trigonal NiHf6Te2 (#157), substitutional bromine impurity at the tellurium site (Br_Te), 1/6 substitution | r²SCAN | near-Fermi-level density of states (DOS, window half-width ≈ 0.4 eV) 0.620 states/eV per atom
tetragonal Fe4Ir3 (#139) | PBEsol+DMFT | theoretical band gap 0.00 eV
orthorhombic Ni4PtCo2Fe (#47), neutral nickel-on-cobalt antisite defect (Ni_Co), supercell size: 32 atoms, reference: pure elements | GGA-PBEsol | defect formation enthalpy ΔHf -0.12 eV
cubic Mn4MoV (#216), neutral molybdenum monovacancy (v_Mo), calculated in a cell of 24 atoms | MGGAC | near-Fermi-level density of states (DOS, window half-width ≈ 0.4 eV) 1.239 states/eV per atom
hexagonal Sn4Hf5 (#193), substitutional bismuth impurity at the tin site (Bi_Sn) (8-fold site), 1/16 substitution | r²SCAN+rVV10 | substitution energy 0.69 eV
cubic Hg15MnS16 (#217) | TM | largest on-site spin moment 4.233 μB
Al4CO4 (Cmc21), Ag substituting for Al (site 1 of 3), 1 in 24 | GGA-PBEsol | theoretical max. energy gap near EF 2.948 eV | theoretical HOMO-LUMO energy gap ΔEHL 0.320 eV
L21 Co2MnGe, substitutional gallium impurity at the germanium site (Ga_Ge), 1/8 substitution | GGA-PBEsol | substitution energy -0.02 eV